Compound, Space group, Functional, Calculated band gap [eV]
monoclinic CaHCl3, P2_1/c, HSE06, 7.2
AgNiAuO4, Imma, HSE06, 0.2